Computed values

When C10H8N6 (P2_1) is calculated with r2SCAN+rVV10, the electron density of states mass is 2.7 m_e, the effective density of conduction states at 300 K is 1.1e+20 per cm³, the distance to the next conduction band is 0.02 eV, the hole mass is 7.1 m_e, the hole density of states mass is 8.6 m_e and the effective density of valence states at 300 K is 6.3e+20 per cm³.
We ran DFT (r2SCAN) on AgAuF3 (P21/c) and found that its electron density of states mass is 1.9 m_e, its effective density of conduction states at 300 K is 6.4e+19 per cm³, its distance to the next conduction band is 0.13 eV, its hole mass is 15 m_e, its hole density of states mass is 20 m_e and its effective density of valence states at 300 K is 2.2e+21 per cm³.
When AcOCl (P4/nmm) is calculated with DFT (r2SCAN), the electron density of states mass is 0.54 m_e, the effective density of conduction states at 300 K is 1e+19 per cm³, the distance to the next conduction band is 0.83 eV, the hole mass is 2.5 m_e, the hole density of states mass is 13 m_e and the effective density of valence states at 300 K is 1.2e+21 per cm³.
We ran DFT (r2SCAN) on NaLi2RuF6 (R3) and found that its electron density of states mass is 34 m_e, its effective density of conduction states at 300 K is 5e+21 per cm³, its distance to the next conduction band of its spin is 1.85 eV, its distance to the conduction bottom of the other spin is 1.55 eV, its hole density of states mass is 30 m_e and its effective density of valence states at 300 K is 4.1e+21 per cm³.
We ran DFT (r2SCAN) on CaZnGe2N4 (I-4) and found that its electron density of states mass is 0.21 m_e, its effective density of conduction states at 300 K is 2.4e+18 per cm³, its distance to the next conduction band is 1.57 eV, its hole mass is 2.7 m_e, its hole density of states mass is 3.9 m_e and its effective density of valence states at 300 K is 1.9e+20 per cm³.
We ran r2SCAN+rVV10 on Tl4Ta2Se11 (P-1) and found that its electron density of states mass is 4.2 m_e, its effective density of conduction states at 300 K is 2.2e+20 per cm³, its distance to the next conduction band is 0.00 eV, its hole mass is 2.0 m_e, its hole density of states mass is 2.9 m_e and its effective density of valence states at 300 K is 1.3e+20 per cm³.
We ran DFT (r2SCAN) on Eu2ThH8 (Immm) and found that its electron density of states mass is 5.2 m_e, its effective density of conduction states at 300 K is 3e+20 per cm³, its distance to the next conduction band of its spin is 0.00 eV, its hole mass is 15 m_e, its hole density of states mass is 6.6 m_e and its effective density of valence states at 300 K is 4.3e+20 per cm³.
We ran r2SCAN+rVV10 on KSn2I5 (I4/mcm) and found that its electron density of states mass is 0.85 m_e, its effective density of conduction states at 300 K is 2e+19 per cm³, its distance to the next conduction band is 0.62 eV, its hole mass is 1.6 m_e, its hole density of states mass is 4.7 m_e and its effective density of valence states at 300 K is 2.6e+20 per cm³.
When C20H22Cl2N2O6PdS2 (P-1) is calculated with r2SCAN+rVV10, the electron density of states mass is 8.7 m_e, the effective density of conduction states at 300 K is 6.4e+20 per cm³, the distance to the next conduction band is 0.01 eV, the hole mass is 27 m_e, the hole density of states mass is 15 m_e and the effective density of valence states at 300 K is 1.4e+21 per cm³.
We ran DFT (r2SCAN) on Zn4AsNCl2 (I-4) and found that its electron density of states mass is 0.20 m_e, its effective density of conduction states at 300 K is 2.3e+18 per cm³, its distance to the next conduction band is 1.75 eV, its hole mass is 1.1 m_e, its hole density of states mass is 4.2 m_e and its effective density of valence states at 300 K is 2.2e+20 per cm³.
We ran DFT (r2SCAN) on SrLaTa2O3N3 (P1) and found that its electron density of states mass is 1.2 m_e, its effective density of conduction states at 300 K is 3.1e+19 per cm³, its distance to the next conduction band is 0.04 eV, its hole mass is 1.5 m_e, its hole density of states mass is 3.3 m_e and its effective density of valence states at 300 K is 1.5e+20 per cm³.
When Ca2VO4 (P2_1/c) is calculated with r2SCAN+U, the electron density of states mass is 7.4 m_e, the effective density of conduction states at 300 K is 5.1e+20 per cm³, the distance to the next conduction band of its spin is 0.03 eV, the hole mass is 15 m_e, the hole density of states mass is 16 m_e and the effective density of valence states at 300 K is 1.6e+21 per cm³.